First-principles data

compound	space group	theory	volume per atom [A^3/atom]
BeGeAs₂	No. 160	PBE	20